Computed values

Q: What does r²SCAN give for a Zn atom (neighbours O at 1.88, 1.94, 1.95 and 2.36 Å; nearest metal Ga at 2.96 Å; 4.4 Å from the defect) at an O vacancy (charge +1; the missing O was bonded to 3 Ga; nearest metals Ga at 1.9 Å, Ga at 1.9 Å, Ga at 2.1 Å, Ga at 3.5 Å and Ga at 3.6 Å) in amorphous In-Ga-Zn-O (In:Ga:Zn = 1:3:2) (remark: not checked against measurements; a learned potential made the glass; the isotropic part lacks core polarization; this form is never the stable one in HSE06)?
A: The isotropic ⁶⁷Zn hyperfine coupling is 19.5 MHz, the principal ⁶⁷Zn hyperfine value (smallest in size) is 18.5 MHz, the principal ⁶⁷Zn hyperfine value (middle in size) is 19.4 MHz and the principal ⁶⁷Zn hyperfine value (largest in size) is 20.6 MHz.

Task: estimate the optB88-vdW//rev-vdW-DF2 result for the reaction Ir(cyclo[C(CH2)CHCHCHCH])(cod)* → Ir(cod)* + cyclo[C(CH2)CHCHCHCH]* on Ir(111) (cod: 1,5-cyclooctadiene) (remark: this method puts whole depositions too far uphill).
Answer: reaction energy (each species adsorbed separately) -0.50 eV

Q: What does r²SCAN give for an In atom (neighbours O at 2.13, 2.14, 2.16, 2.23 and 2.23 Å; nearest metal Zn at 3.09 Å; 2.7 Å from the defect) at an O vacancy (charge +1; the missing O was bonded to 4 In; nearest metals In at 2.2 Å, In at 2.3 Å, In at 2.4 Å and In at 2.7 Å) in amorphous In-Ga-Zn-O (In:Ga:Zn = 10:1:1) (remark: a learned potential made the glass; it may ionize in a larger cell; this form is never the stable one in HSE06)?
A: The net s spin on the atom (in its PAW sphere) is 0.009 electrons, the net p spin on the atom (in its PAW sphere) is 0.000 electrons and the net d spin on the atom (in its PAW sphere) is 0.000 electrons.

Task: estimate the r2SCAN+rVV10 result for the etch step CF3I(g) → CF3 (on 1 Hf and 1 O) + I (on 1 Hf) (CF3I breaking its C-I bond) on bare a-HfO2 (1.19 nm² cell) (remark: not checked against measurements; one patch of a glass that a learned potential made).
Answer: activation barrier (from the adsorbed state) 1.74 eV, transition-state energy (relative to the separated reactants) 0.80 eV and reverse barrier 3.03 eV

Task: estimate the rev-vdW-DF2 result for Ta(CO)4 on the Al-terminated (110) surface of Al3Ta (remark: this method missed its lab check).
Answer: formation energy (against Ta(s), CH4(g), H2O(g) and H2(g)) 6.12 eV

Q: What does CCSD(T)//PBE0-D3(BJ) give for the gas-phase reaction AlMe2(NSi2H6) → AlMe2 + NSi2H6 (NSi2H6: disilylamido) (remark: not checked against measurements)?
A: The bond dissociation enthalpy at 298 K is 490.6 kJ/mol.

Q: What does optB88-vdW//rev-vdW-DF2 give for the surface step MoH2* + H* → MoH* + H2* on the (111) face of molybdenum (remark: the same calculation in rev-vdW-DF2 missed its lab check)?
A: The activation barrier from the separately adsorbed reactants is 1.03 eV.

Task: estimate the rev-vdW-DF2 with HSE06 band edges result for interstitial N in wurtzite CdSe in P63mc (with the pure elements as reservoirs) (remark: a lower state may be missing; not checked against measurements).
Answer: formation energy with Fermi level in mid gap 3.55 eV and most stable charge with Fermi level in mid gap 1 e

Q: What does HISS give for Vac_Ga in wurtzite gallium(III) nitride in P63mc (net spin 3 μB at charge 0 and 2 μB at charge -1) (remark: the spin is unsure; from an extrapolated curve; such barriers missed their lab check, and real ones can be far lower)?
A: The classical capture barrier from the configuration-coordinate curves (electron capture at charge 0) is 0.80 eV and the classical capture barrier from the configuration-coordinate curves (hole capture at charge -1) is 0.60 eV.

Task: estimate the ωB97M-V//r2SCAN+rVV10 result for the reaction N-H* + Ru(dmpd)2 → N-Ru(dmpd)* + Hdmpd (Ru(dmpd)2 = bis(2,4-dimethylpentadienyl)ruthenium) on a-Si3N4 surface bearing 4.3 NH2 groups and 4.3 NH groups per nm² (1.16 nm² cell) (remark: r2SCAN+rVV10 missed its lab check on barriers; its edge-sharing tetrahedra may be unusually reactive; one patch of a glass that a learned potential made; the slab has a lower form).
Answer: activation barrier (from the adsorbed state) 1.60 eV and transition-state energy (relative to the separated reactants) 0.58 eV

Q: What does DD-r2SCAN give for Ir_i in alpha-aluminium oxide in R-3c (net spin 0 μB at charge -1 and 1 μB at charge -2) (remark: the same atoms are lower as another defect; from an extrapolated curve; such values missed their lab check)?
A: The relaxation energy (charge -2, from the geometry of charge -1) is 2.74 eV.

Q: What does LAK + Boltzmann transport with a constant mean free path give for copper diselenide in Pnnm (r2SCAN structure, axes c < a < b) (remark: not checked against measurements)?
A: The transverse orbital magnetoresistance Δρ/ρ (averaged over three axes, with field times mean free path at 100 T nm) is 0.33 %, the transverse orbital magnetoresistance Δρ/ρ (averaged over three axes, with field times mean free path at 1000 T nm) is 12 %, the longitudinal orbital magnetoresistance Δρ/ρ (averaged over three axes, with field times mean free path at 100 T nm) is 0.22 % and the longitudinal orbital magnetoresistance Δρ/ρ (averaged over three axes, with field times mean free path at 1000 T nm) is 7.1 %.

Task: estimate the r2SCAN ΔSCF result for an In atom (neighbours O at 2.12, 2.12, 2.20 and 2.20 Å; H at 1.84 Å; nearest metal Ga at 3.19 Å; 1.84 Å from the defect) at an O vacancy holding two H (charge +2; as one H on metal and a hydroxyl; the missing O was bonded to 2 In, 1 Ga and 1 Zn; nearest metals In at 2.0 Å, In at 2.2 Å, Ga at 2.2 Å, Zn at 2.9 Å and Ga at 3.4 Å) in amorphous In-Ga-Zn-O (In:Ga:Zn = 3:1:2) (remark: not checked against measurements; a learned potential made the glass; without the cell's charged background, about 0.2 eV higher per unit of positive charge).
Answer: core-level In 3d binding-energy shift (relative to its element's mean in the defect-free film) 0.50 eV

Q: What does r2SCAN on r2SCAN+rVV10 geometries give for a surface Si atom (bonded to 3 O, and to O of the adsorbate; 3.3 Å below the adsorbate-free surface's top heavy atom) beside reacted acetone (inserted into a surface Si-O bond) on amorphous SiO2 bearing 4.1 fluorine atoms per square nanometer (coverage 0.69 per nm²) (remark: one small patch, and a learned potential made the glass; the surface is metastable, as it has a lower form; other products may be lower)?
A: The Bader charge of Si (ground state) is 3.23 e and the Bader charge of Si (with the core hole, counting its charge) is 3.49 e.

Task: estimate the r²SCAN result for W at the symmetric [1-210] tilt grain boundary with (10-12) boundary plane in hcp Ru (one solute atom per 0.69 nm²) (remark: this method missed its lab check).
Answer: segregation energy from a substitutional site in bulk Ru (negative if bound) (most stable site) -0.20 eV

Q: What does scalar-relativistic Hartree-Fock give for an isolated pair of neutral C and Lu atoms (lowest electronic state found, head-on collision, by centre-of-mass energy) (remark: not checked against measurements)?
A: The distance of closest approach (at 3 eV) is 1.511 Å, the distance of closest approach (at 10 eV) is 1.289 Å, the distance of closest approach (at 30 eV) is 1.064 Å, the distance of closest approach (at 100 eV) is 0.836 Å, the distance of closest approach (at 300 eV) is 0.634 Å and the distance of closest approach (at 1000 eV) is 0.4335 Å.

Task: estimate the r²SCAN result for an O atom (bonded to 2 In and 1 Ga; 3.69 Å from the defect) at interstitial H (charge +1; as a hydroxyl; nearest metals Zn at 2.4 Å, Zn at 2.4 Å, In at 2.6 Å, Zn at 2.7 Å and In at 2.9 Å) in non-crystalline InGaZnO4 formed by cooling at 3 kelvin per picosecond (remark: such values missed their lab check; a learned potential made the glass).
Answer: quadrupole coupling C_Q of ¹⁷O 3.88 MHz and field-gradient asymmetry η 0.88

Q: What does r2SCAN+rVV10//rev-vdW-DF2 give for the reaction NH3* → NH2* + H* on Si-terminated ZrSi2(021) (axes c < a < b) (remark: the same calculation in rev-vdW-DF2 missed its lab check)?
A: The activation barrier from the adsorbed reactant is 0.85 eV and the energy of the transition state relative to the gas-phase reactant is -0.18 eV.

Task: estimate the ωB97X-D3(BJ) result for gaseous MnBr2⁻ (quintet, anion of: manganese dibromide).
Answer: Mn-Br distance (center to ligand) 2.374 Å and Br-Mn-Br angle 180 degrees

Task: estimate the ωB97M-V/SMD//B3LYP-D4 result for the aqueous cleavage of the Si-O bond of SiH3-OSiH3 (a cluster model of hydrogen silsesquioxane) by acid hydrolysis with H3O⁺ (3 further explicit waters, etchant at 1 mol/L, associative path) (remark: this method missed its lab check; no saddle was found, so a constrained structure stands in for it; in ωB97M-V/SMD it lies below a neighboring minimum, so is no barrier from that side; probably too high, as the hydronium must stay beside the bond).
Answer: Gibbs energy of the first transition state relative to the separated reactants (Si-O forms, 25 °C) 70.2 kJ/mol

Task: estimate the r2SCAN+rVV10 with HSE06 band edges result for Co_In in ordered In0.75Al0.25As in P-43m (an ordered alloy, in the growth that favours it most, with chemical potentials relative to the elements of -0.22 eV for Co and -0.36 eV for In) (remark: not checked against measurements).
Answer: formation energy with Fermi level at valence band top (charge +2) 2.42 eV, formation energy with Fermi level at valence band top (charge +1) 2.01 eV, formation energy with Fermi level at valence band top (charge -1) 2.07 eV, formation energy with Fermi level at valence band top (charge -2) 3.77 eV and formation energy with Fermi level in mid gap 1.55 eV

Task: estimate the DD-PBE0 result for interstitial hydrogen in amorphous indium gallium oxide (In:Ga = 1:5) (mean over samples, Fermi level at the conduction band minimum, against ½H2) (remark: a learned potential made the glass; not checked against measurements).
Answer: formation energy at the most stable site (charge +1) -0.14 eV and formation energy at the most stable site (charge -1, counting only the hydride at -1) -0.08 eV

Task: estimate the r2SCAN with HSE06 band edges result for Rh_Ge in ordered Ge0.25Si0.75 in P-4m2 (an ordered alloy) (remark: less sure for a partly filled d or f shell; this method missed its lab check).
Answer: transition level above valence band (+1/0) 0.49 eV, transition level below conduction band (+1/0) 0.43 eV, transition level above valence band (0/-1) 0.81 eV and transition level below conduction band (0/-1) 0.12 eV

Task: estimate the r2SCAN on HSE06 geometries result for C_i in c-elemental silicon (charge +1, spin 1/2, about C2v symmetry, nucleus: Si with 4 Si at 2.35 to 2.36 Å, 7.02 Å from the atom with the most spin, mean of 4 alike) (remark: the isotropic part lacks core polarization).
Answer: isotropic ²⁹Si hyperfine coupling a -4.10 MHz and axial ²⁹Si hyperfine coupling b (A∥ = a + 2b) -0.80 MHz

Q: What does r2SCAN-D4/SMD//B3LYP-D4 with no outer waters give for the aqueous conversion of [HfF(OH)(H2O)5]²⁺ (distorted pentagonal bipyramidal, singlet) to [HfF(OH)(H2O)6]²⁺ (dodecahedral, singlet) (balanced by liquid water) (remark: not checked against measurements)?
A: The standard Gibbs energy change at 25 °C is 4.0 kJ/mol.

Task: estimate the r2SCAN+rVV10 result for SiH(NMe2)3 adsorbed on Ge(100)-(2×1), with one H on each dimer atom (coverage 0.78 per nm², intact).
Answer: shortest nonbonded distance from adsorbate H to surface Ge 2.96 Å

Task: estimate the HISS result for V_O with added H near the a-SiO2/a-InGaZnO4 interface (1.3 Å into the amorphous InGaZnO4 from interface 1) (remark: one site in one model; a metastable level in HSE06; the glass itself may hold the carrier; the passivant doesn't stay bonded at the defect; includes a wider rearrangement of the stack; the same calculation in HSE06 missed its lab check).
Answer: transition level above valence band of amorphous InGaZnO4 (+2/+1) 2.72 eV

Task: estimate the r2SCAN-D4//ωB97X-D3(BJ) result for the gas-phase dissociative ionization e⁻ + Nb(NH2)3 → Nb(NH2)2⁺ + NH2 + 2 e⁻ (remark: not checked against measurements).
Answer: thermochemical threshold energy at 0 K 10.04 eV

Q: What does r2SCAN+rVV10 on rescaled rev-vdW-DF2 geometries give for N in place of one Ta atom 0.9 Å below the N-terminated ε-TaN(10-11) surface (N relaxes off the site) (remark: the same calculation in rev-vdW-DF2 missed its lab check on pure metals; metastable, as a structure with a displaced host atom lies over 1 eV lower)?
A: The substitution energy (N taken from gaseous NH3 minus 3/2 H2, Ta returned to solid Ta) is 4.33 eV and the segregation energy (from the like site 3.3 Å deep, negative if this site is favored) is -1.94 eV.

Task: estimate the rev-vdW-DF2 result for CHC on CsCl-type RuSi(110) with mixed Ru/Si termination (0.97 nm² cell) (remark: not checked against measurements).
Answer: mean formation energy per adsorbate (1.0 per nm², against CH4(g) and H2(g)) 3.24 eV, mean formation energy per adsorbate (2.1 per nm², against CH4(g) and H2(g)) 3.18 eV, mean formation energy per adsorbate (4.1 per nm², against CH4(g) and H2(g)) 3.17 eV, mean formation energy per adsorbate (5.1 per nm², against CH4(g) and H2(g)) 3.33 eV, mean formation energy per adsorbate (6.2 per nm², against CH4(g) and H2(g)) 3.52 eV and mean formation energy per adsorbate (7.2 per nm², against CH4(g) and H2(g)) 3.65 eV

Q: What does r2SCAN with half a core hole give for an O atom (neighbours Ga at 1.83 Å (which has 4 O), Ga at 1.87 Å (4 O), In at 2.27 Å (6 O); 2.13 Å from the defect) at an O vacancy (charge +2; the missing O was bonded to 1 In and 2 Ga; nearest metals Ga at 2.0 Å, Ga at 2.1 Å, In at 2.2 Å, Ga at 3.2 Å and In at 3.2 Å) in amorphous indium-gallium oxide (3:1 In:Ga) (1 eV broadening, energy scale calibrated to ZnO's measured peak) (remark: not checked against measurements; a learned potential made the glass)?
A: The peak cross-section of the O K-edge absorption (1st of 4 peaks) is 1.09 Mb, the peak cross-section of the O K-edge absorption (2nd of 4 peaks) is 1.29 Mb, the peak cross-section of the O K-edge absorption (3rd of 4 peaks) is 0.83 Mb and the peak cross-section of the O K-edge absorption (4th of 4 peaks) is 0.42 Mb.

Q: What does r²SCAN give for Vac_Sc in C-type scandium(III) oxide (charge -3, on the Sc site with 6 O at 2.12 Å, atom: O with 3 Sc at 1.97 to 2.08 Å, 2.4 Å from the defect)?
A: The Bader charge of O (ground state) is -1.31 e and the change in the Bader charge of O (from the perfect crystal) is 0.07 e.